alpha-cristobalite SiO2 (101) surface carrying 4.9 × 10¹⁴ single silanols/cm², band of the skeletal bend at O bonded to C and Hf (mixed with the skeletal bend at Hf bonded to five O; rock of CH3 bonded to C; 2 modes per cell) at the reacting site after the step O-H* + Hf(OEt)4 → O-Hf(OEt)3* + EtOH, computational cell 1.6 nm² in area; DFT-PBEsol (remark: such values missed their lab check in r2SCAN+rVV10; the product may have lower forms); intensity-weighted band center in the harmonic approximation 398 cm^-1
amorphous InGaZnO4 with 6.9 OH per nm², band of the O-H stretch of hydrogen-bonded OH bonded to two Zn (one mode per cell) at the reacting site after the step O-H* + AlMe3 → O-AlMe2* + CH4, 1.2 nm² cell; DFT-PBEsol (remark: such values missed their lab check in r2SCAN+rVV10; one small patch, and a learned potential made the glass; the product may have lower forms); harmonic vibrational frequency 3307 cm^-1
clean Si(100)-p(2×2) with buckled dimers, band of the rock of CH3 bonded to C (mixed with the C-C stretch of CH3 bonded to C; rock of CH3 bonded to N; the lower in wavenumber of 2 such; 3 modes per cell) at the reacting site after the step Hf(NEtMe)4 → Hf(NEtMe)3* + NEtMe*, computational cell 1.2 nm² in area; rev-vdW-DF2 (remark: the product may have lower forms); intensity-weighted band center in the harmonic approximation 1065 cm^-1
amorphous Si3N4 with 4.3 NH2 and 4.3 NH per nm², band of the antisymmetric Hf-Cl stretch of Cl bonded to Hf (mixed with the Hf-N stretch of NH2 bonded to Hf and Si; one mode per cell) at the reacting site after the step N-H* + HfCl4 → N-HfCl3* + HCl, 1.2 nm² cell; r²SCAN+rVV10 (remark: such values missed their lab check in r2SCAN+rVV10; one small patch, and a learned potential made the glass; the product may have lower forms; less sure, as it couples to atoms that were held); harmonic vibrational frequency 359 cm^-1; harmonic freq. (deuterated, H → D) 337 cm^-1
(0001)-oriented α-Al2O3 with a hydroxylated surface (15.3 bridging OH sites/nm²), band of the bend of CH bonded to two C and Ru (mixed with the C-C stretch of CH bonded to two C and Ru; the 4th highest in wavenumber of 7 such; 2 modes per cell) at the reacting site after the step Ru(chd)(CO)3 → Ru(chd)(CO)2* + CO (chd = 1,3-cyclohexadiene), computational cell 1.4 nm² in area; r²SCAN+rVV10 (remark: such values missed their lab check in r2SCAN+rVV10; the product may have lower forms); intensity-weighted band center in the harmonic approximation 1106 cm^-1
bare Ru(0001), band of the wag of CH2 bonded to C and two Ru (the lower in wavenumber of 2 such; one mode per cell) at the reacting site after the step Et* → CH2=CH2* + H* (earlier: Et is adsorbed alone), 1.0 nm² cell; rev-vdW-DF2 (remark: such values missed their lab check in r2SCAN+rVV10; the product may have lower forms); harmonic vibrational frequency 1019 cm^-1
Ge(111), with one H on each top Ge atom, loss peak (mostly the Ge-H stretch of GeH bonded to three Ge) in the infrared difference spectrum (after less before, reacting groups only, field normal to the surface, 20 cm-1 line width) of the step Ge-H* + SiMe3(NMe2) → Ge-SiMe3* + HNMe2, 1.2 nm² cell; r²SCAN+rVV10 (remark: the product may have lower forms); harmonic vibrational frequency 2050 cm^-1
wurtzite gallium nitride, B_Ga–B_Ga pair, charge +1, C1 symmetry, local vibrational mode: the 3rd highest of 13 found about its light atoms, mostly of atoms other than the defect's B and B; RPBE at r²SCAN's lattice (remark: further local modes may be missing); harmonic frequency 811 cm^-1
cubic boron arsenide, C_As–H_i pair, charge 0, C3v symmetry, local vibrational mode: the 7th highest of 9, in a phonon gap; DFT (r2SCAN) (remark: its lab check passed, but had no case like this); harmonic frequency 551 cm^-1; ω_harm (¹²C → ¹³C at the defect's C) 549 cm^-1
pristine Mo(110) slab, band of the C-H stretch of CH bonded to two C and two Mo (the higher in wavenumber of 2 such; one mode per cell) at the reacting site after the step aniline → NHPh* + H* (aniline dissociates at a bond to H), computational cell 1.1 nm² in area; rev-vdW-DF2 (remark: such values missed their lab check in r2SCAN+rVV10; the product may have lower forms); harmonic vibrational frequency 3045 cm^-1
(-111) facet of monoclinic HfO2 hydroxylated to 2.3 terminal and 2.3 bridging OH sites per nm², band of the Hf-O stretch of OH bonded to Ga and Hf (mixed with the Ga-O stretch of OH bonded to Ga and Hf; one mode per cell) at the reacting site after the step O-H* + GaEt3 → O-GaEt2* + C2H6, computational cell 1.3 nm² in area; r²SCAN+rVV10 (remark: such values missed their lab check in r2SCAN+rVV10; the product may have lower forms; less sure, as it couples to atoms that were held); harmonic vibrational frequency 385 cm^-1; harmonic freq. (deuterated, H → D) 375 cm^-1
InP(110), clean surface, gain peak (mostly the symmetric C-H stretch of CH3 bonded to Si) in the infrared difference spectrum (after less before, reacting groups only, field normal to the surface, 20 cm-1 line width) of the step SiMe3(NMe2) → SiMe3* + NMe2*, computational cell 1.5 nm² in area; r²SCAN+rVV10 (remark: the product may have lower forms); harmonic vibrational frequency 3008 cm^-1